Compound & Space group & Functional & Result \\
\hline
CaAg$_{3}$In$_{2}$ & P6$_{3}$/mmc, No. 194 & r2SCAN meta-GGA & plasma frequency 5.80 eV; √⟨v_F²⟩ 8.49 ×10⁵ m/s; interconnect figure of merit ρλ 13.1 ×10⁻¹⁶ Ω m²; lowest plasma frequency ω$_{p}$ 5.49 eV; Drude plasma energy (maximum over directions) 5.96 eV; product of bulk resistivity and mean free path (ρ$_{0λ}$) along the optimal axis 12.6 ×10⁻¹⁶ Ω m² \\
BiRhTe & P2$_{1}$3, No. 198 & r2SCAN meta-GGA & elastic tensor component C$_{11}$ 204 GPa; elastic tensor component C$_{12}$ 52.3 GPa; elastic tensor component C$_{44}$ 50.6 GPa \\